DFT results

| Compound | Space group | System | Method | Remark | Result |
|---|---|---|---|---|---|
| cubic Mg₃Sb₂As₄ | P4̄3m, no. 215 | - | rVV10 | - | V/N 29.3 Å³/atom |
| ordered In₀.₅Ga₀.₅S | - | two-dimensional (2D) nanosheet, bilayer, 180° twist, S on top of Ga | HSE06+D3(BJ) | doubtful | electron affinity (EA) 3.94 eV |
| CdAlGaS4 | P2 | 2 + 2 superlattice | SevenNet-0 (machine-learned potential) | - | V/N 23.5 Å³/atom |
| monoclinic CsK₃Cd₄Sb₄ (cesium potassium cadmium antimonide) | P2/m, no. 10 | - | GGA-PBE | - | density ρ 4.355 g/cm³; mean nearest-neighbour distance 3.163 Å; lattice constant b 4.879 Å; unit-cell edge length c 10.94 Å; angle β between the conventional lattice vectors a and c 90.44 deg; mean bond length at the Cd site for 3-fold coordination 2.826 Å |
| trigonal Hf₂TiCrN₄ (hafnium titanium chromium nitride) | P3̄m1, no. 164 | 2/2 superlattice | PET-OMat-S (machine-learned potential) | - | V/N 10.9 Å³/atom |
| indium(II) selenide | - | two-dimensional (2D) nanosheet, bilayer, one layer rotated by 180°, Se directly above Se | HSE | - | electron affinity (EA) 4.22 eV |
| orthorhombic ordered CsI₀.₅Br₀.₅ | Pmma, no. 51 | 2/2 superlattice | GGA-PBEsol | - | electron band mass 0.29 m₀ |
| rhombohedral ordered KCl₀.₅Br₀.₅ | R3̄m, no. 166 | - | GGA-PBEsol | - | hole effective mass (harmonic mean over directions) 1.438 m₀ |
| trigonal ZrWN₂ (zirconium tungsten nitride) | P3̄m1, no. 164 | 1/1 superlattice | GGA-PBEsol | - | density of states within about 0.4 eV of the Fermi energy 0.320 states/eV per atom |
| orthorhombic arsenic sulfoiodide | Pnma, no. 62 | - | DFT-LDA | - | hole effective mass (harmonic mean over directions) 0.525 m₀ |
| ScInGaN3 | Cm | - | GGA-PBE | - | mean bond length at the Ga site for 4-fold coordination 1.981 Å |
| tetragonal ordered Si₀.₅Ge₀.₅ | I4̄m2, no. 119 | 3/3 superlattice | GGA-PBE | - | bulk modulus 75 GPa |